Crystal & Symmetry & Case & Functional & Remark & Result \\
\hline
TiAl2 & I41/amd & +1.5% biaxial strain in the (001) plane & PET-OMAD-S (machine-learned potential) & - & E(ε) − E(0) 4.388 meV/atom; direction-averaged in-plane stress σip (positive for tension) 3.013 GPa \\
BaMgAg2Al & I-4m2 & +1% uniaxial strain along [110] & MACE-MPA-0 (machine-learned potential) & - & E(ε) − E(0) 0.224 meV/atom; axial stress under uniaxial loading (tensile positive) 0.278 GPa \\
Rh2RuAl4 & R3m & -1% biaxial strain in the (0001) plane & r²SCAN+rVV10 & - & E(ε) − E(0) 3.063 meV/atom; direction-averaged in-plane stress σip (positive for tension) -3.601 GPa \\
chalcopyrite ZnGeP₂ & I-42d & +1% uniaxial strain parallel to [110] & PET-OMAD-S (machine-learned potential) & - & E(ε) − E(0) 0.764 meV/atom; axial stress under uniaxial loading (tensile positive) 1.244 GPa \\
WMo6 & C2/m & +0.8% biaxial strain in the (001) plane & PET-OMat-S (machine-learned potential) & - & E(ε) − E(0) 2.499 meV/atom; direction-averaged in-plane stress σip (positive for tension) 3.130 GPa \\
LaYNi2Ge4 & Amm2 & +0.75% biaxial strain in the (001) plane & PET-OMAD-S (machine-learned potential) & - & E(ε) − E(0) 0.567 meV/atom; direction-averaged in-plane stress σip (positive for tension) 0.790 GPa \\
Cd2SeTe & P-4m2 & +3% uniaxial strain along [100], other dimensions held & PBEsol & - & E(ε) − E(0) 5.405 meV/atom; axial stress under uniaxial loading (tensile positive) 2.033 GPa \\
Ba6 S1 Se4 & C2/m & under biaxial strain of -1% in the (100) plane & PBEsol & - & E(ε) − E(0) 1.413 meV/atom; direction-averaged in-plane stress σip (positive for tension) -0.536 GPa \\
ordered Sn₀.₁Si₀.₄Ge₀.₅ & Imm2 & +4.5% shear, axes [100] and [001] & r2SCAN & - & E(ε) − E(0) 9.757 meV/atom; τ 3.047 GPa \\
Mo8 Nb1 & I4/mmm & under biaxial strain of -1% in the (001) plane & MACE-MPA-0 (machine-learned potential) & - & E(ε) − E(0) 5.992 meV/atom; direction-averaged in-plane stress σip (positive for tension) -6.094 GPa \\
Sr2Cu2ZrSe5 & C2/m & +1.5% uniaxial strain along [010] & SevenNet-l3i5 (machine-learned potential) & - & E(ε) − E(0) 1.340 meV/atom; axial stress under uniaxial loading (tensile positive) 1.200 GPa \\
As3 Ga2 In3 Sb2 & I-4m2 & -2.4% strain along [100], no Poisson relaxation & PBEsol & - & E(ε) − E(0) 5.151 meV/atom; axial stress under uniaxial loading (tensile positive) -2.428 GPa \\
Al5 In1 P6 & C222 & -2.25% biaxial strain parallel to (001), zero out-of-plane strain & PET-MAD-S 1.6+D3(BJ) (machine-learned potential) & - & E(ε) − E(0) 12.29 meV/atom; direction-averaged in-plane stress σip (positive for tension) -4.415 GPa \\
Zr2N2O & I4/mmm & +3% biaxial strain in the (100) plane & PBEsol & - & E(ε) − E(0) 17.99 meV/atom; direction-averaged in-plane stress σip (positive for tension) 5.750 GPa \\
alpha-Ti & - & +4.5% shear, axes [0001] and [11-20] & MEAM (force field) & - & E(ε) − E(0) 4.264 meV/atom; τ 1.723 GPa \\
RuPt2AgCu4 & R-3m & +1% biaxial strain in the (11-20) plane & PET-OMat-S (machine-learned potential) & - & E(ε) − E(0) 2.367 meV/atom; direction-averaged in-plane stress σip (positive for tension) 2.692 GPa \\
Al2 As2 Ga3 N3 & C2 & +3% biaxial strain parallel to (001), zero out-of-plane strain & SevenNet-0 (machine-learned potential) & - & E(ε) − E(0) 16.48 meV/atom; direction-averaged in-plane stress σip (positive for tension) 5.340 GPa \\
Sn & Cmcm & +1.5% biaxial strain in the (001) plane & GFN1-xTB (tight binding) & - & E(ε) − E(0) 3.885 meV/atom; direction-averaged in-plane stress σip (positive for tension) 1.075 GPa \\
Ba2 Bi2 O5 & Ima2 & under biaxial strain of -1.5% in the (001) plane & PET-OMat-S (machine-learned potential) & - & E(ε) − E(0) 3.744 meV/atom; direction-averaged in-plane stress σip (positive for tension) -2.011 GPa \\
NpCu4Al8 & I4/mmm & +4.5% biaxial strain in the (001) plane & PET-OMat-S (machine-learned potential) & - & E(ε) − E(0) 35.65 meV/atom; direction-averaged in-plane stress σip (positive for tension) 7.729 GPa \\
Co7Pt & Fm-3m & +1% biaxial strain in the (001) plane & PET-OMat-S (machine-learned potential) & - & E(ε) − E(0) 1.655 meV/atom; direction-averaged in-plane stress σip (positive for tension) 2.207 GPa \\
Fe1 Mn5 Ni8 Pt2 & P-1 & -3% biaxial strain parallel to (001), zero out-of-plane strain & r2SCAN & doubtful & E(ε) − E(0) 32.13 meV/atom; direction-averaged in-plane stress σip (positive for tension) -14.91 GPa \\
Al2SSe2 & I41md & -1.2% uniaxial strain along [110] & SevenNet-0 (machine-learned potential) & - & E(ε) − E(0) 0.143 meV/atom; axial stress under uniaxial loading (tensile positive) -0.135 GPa \\
Hf1 S3 & P2₁/m & +1% strain along [010], no Poisson relaxation & rev-vdW-DF2 & - & E(ε) − E(0) 0.900 meV/atom; axial stress under uniaxial loading (tensile positive) 1.526 GPa \\
S1 Te2 Zn3 & C222 & under biaxial strain of -0.75% in the (001) plane & r2SCAN & - & E(ε) − E(0) 1.000 meV/atom; direction-averaged in-plane stress σip (positive for tension) -0.780 GPa \\
C & R-3m & +0.5% uniaxial strain parallel to [0001] & vdW-DF3-opt1 & - & E(ε) − E(0) -0.052 meV/atom; axial stress under uniaxial loading (tensile positive) 0.218 GPa \\
ZnAl₂O₄ spinel & Fd-3m & +4.5% shear, axes [001] and [110] & MACE-MPA-0 (machine-learned potential) & - & E(ε) − E(0) 8.165 meV/atom; τ 5.961 GPa \\
Ba1 La1 N1 O1 & R3m & under biaxial strain of -1.6% in the (0001) plane & MACE-MPA-0 (machine-learned potential) & - & E(ε) − E(0) 5.705 meV/atom; direction-averaged in-plane stress σip (positive for tension) -2.921 GPa \\
Hf2 Se6 Ti1 & C2/m & -1% uniaxial strain parallel to [010] & r²SCAN+D3(BJ) & - & E(ε) − E(0) 1.005 meV/atom; axial stress under uniaxial loading (tensile positive) -1.218 GPa \\
Co2 La2 Mg1 & Cmmm & -2.4% uniaxial strain parallel to [001] & SevenNet-l3i5 (machine-learned potential) & - & E(ε) − E(0) 1.704 meV/atom; axial stress under uniaxial loading (tensile positive) -0.943 GPa \\
ordered Hf₀.₁₂₅Ti₀.₈₇₅O₂ & P1 & +1% uniaxial strain parallel to [001] & PET-MAD-S 1.6 (machine-learned potential) & - & E(ε) − E(0) 0.516 meV/atom; axial stress under uniaxial loading (tensile positive) 1.580 GPa \\
Mg2Hf2SbAs & Cmcm & +0.5% biaxial strain in the (001) plane & PET-OMat-S (machine-learned potential) & - & E(ε) − E(0) 0.506 meV/atom; direction-averaged in-plane stress σip (positive for tension) 0.741 GPa \\